According to PET-MAD-S 1.6 (machine-learned potential), BiY$_{3}$Cl$_{12}$ (space group Im$\bar{3}$m) (remark: doubtful: the cell and its end members may not have kept one structure) has a mixing energy relative to BiCl$_{3}$ and YCl$_{3}$ in the Pm$\bar{3}$m structure of 3.636 meV/atom.